DFT results

NH$_{2}$ adsorbed on the MeCp-precovered Rh(211) surface (1.7 MeCp/nm²) (1.78 nm² of surface per periodic cell) was studied in RPBE//rev-vdW-DF2 (remark: the same calculation in rev-vdW-DF2 missed its lab check on clean surfaces; the layer has a lower arrangement that the search missed; the clean surface's cell may differ in width), where its ΔΔE_ads vs. clean surface (positive = weaker binding) equals 0.04 eV.

Within rev-vdW-DF2, H2O adsorbed on Ir(111) precovered with 1.9 (MeCp) per nm² (1.61 nm² cell) (remark: this method missed its lab check on clean surfaces; the clean surface's cell may differ in width; it binds differently on the clean surface) is found to have a ΔΔE_ads vs. clean surface (positive = weaker binding) of 0.11 eV.